First-principles data

Formula; Symmetry; Functional; Remark; Highest zone-center phonon frequency [cm⁻¹]
Ba4CuPdO6 (barium copper palladium oxide); C2/m, no. 12; r2SCAN meta-GGA; without LO-TO splitting; 481
Hf-Pd compound HfPd2; P6/mmm, no. 191; r2SCAN meta-GGA; without LO-TO splitting; 217